First-principles data

At the DFT-r2SCAN level, S substituting for Si at the coincidence interface of tetragonal MoSi2(110) with Ti(0001) (substituting for Si 1.0 Å from the interface plane, one solute atom per 0.71 nm², matched at 4:9 surface cells, rotated by 0.1°, Ti strained by 2.8% and 2.5%) (remark: not checked against measurements; an idealized interface, with no sites tried inside the Ti; a lower structure may exist; a lower, rearranged form isn't counted) shows an impurity segregation energy with respect to a substitutional lattice site in bulk MoSi2 (negative if bound) of -1.35 eV. At the optB88-vdW//rev-vdW-DF2 level, CH2CHC adsorbed on Mo/Si-terminated tetragonal MoSi2(110) (remark: the same calculation in rev-vdW-DF2 missed its lab check) shows a formation energy referenced to gas-phase CH4 and H2 of 2.41 eV. At the one-shot HSE06 on r2SCAN+rVV10 orbitals and geometries level, a free-standing (111) slab of polar orthorhombic (Pca21) ZrO2 with 6 cation layers (polar axis c, 1×2 cell, with 2 × (OH⁻ added on the positive face and H⁺ added on the negative face) per 92 Å² cell) (remark: not checked against measurements) shows a surface energy per unit area (mean of both faces, relative to the crystal and free H2O at 0 K) of 0.9 J/m2, an E_rel w.r.t. monoclinic P21/c bulk and H2O(g) at 0 K of 279.3 meV per cation, a parent bulk phase energy with the monoclinic (P21/c) bulk set to zero of 62.4 meV per cation and an E_ads per charge pair put on the faces of the bare film by taking up H2O (negative if favourable) of -2.051 eV. At the HSE06+rVV10 on r2SCAN+rVV10 geometries level, one Cr atom on a free-standing pristine HfS2 monolayer with the octahedral 1T structure (remark: not checked against measurements; may not be converged; assumes that the spin changes freely) shows an out-of-plane migration barrier through the layer from the landing site of 3.66 eV. According to DD-PBE0 on HSE06 geometries, the titanium interstitial (Ti_i) in Si (charge +1, spin 3/2, about Td symmetry, nucleus: Si with 4 Si at 2.36 Å, 6.1 Å from the atom with the most spin, mean of 24 alike) (remark: the isotropic part lacks core polarization) has a ²⁹Si a_iso of -1.80 MHz and an anisotropic ²⁹Si hyperfine constant b (A∥ = a + 2b) of -0.22 MHz. According to DFT-r2SCAN, interstitial N at the metastable form of the coincidence interface of C54 TiSi2(001) with N-terminated wurtzite AlN(000-1) (one solute atom per 0.79 nm², matched at 4:9 surface cells, rotated by 0.1°, AlN strained by 2.5% and 1.9%, with a the shortest axis and c the longest) (remark: not checked against measurements; an idealized interface, with no sites tried inside the AlN; the clean interface may be only metastable; the conductor would break within itself first; includes a transfer of charge that parted faces wouldn't have) has a free-surface segregation energy from an interstitial site in bulk TiSi2 (negative if bound), solute on the AlN fracture surface of -0.90 eV. At the LAK on r2SCAN geometries level, an O atom (bonded to 2 In and 2 Zn; 2.88 Å from the defect) at interstitial H (charge +1; as a hydroxyl; nearest metals Zn at 2.5 Å, Zn at 2.6 Å, In at 2.6 Å, In at 2.6 Å and In at 2.8 Å) in amorphous In-Ga-Zn oxide (In:Ga:Zn = 5:1:6) (remark: such values missed their lab check; a learned potential made the glass) shows a NQCC C_Q for ¹⁷O of 1.79 MHz. According to DFT-r2SCAN, W substituting for Al at the Σ5 (310)[001] symmetric tilt grain boundary in IrAl with the CsCl structure (one solute atom per 0.85 nm²) (remark: not checked against measurements) has a Rice-Wang change in work of separation per solute atom, solute at its most stable site on either fracture surface (negative if embrittling) of 0.18 eV, a change in work of separation per unit area (solute at its most stable site on either fracture surface) of 0.03 J/m2 and an E(solute at its most stable site on either fracture surface) − E(solute substituted in bulk IrAl) of -2.26 eV.